Simulation summary

AlN2Ta (P3m1) / PBEsol / cell volume per atom: 12 A^3/atom